PdPb₂ [No. 140]; DFT-HSE06; enthalpy of formation: -0.31 eV atom⁻¹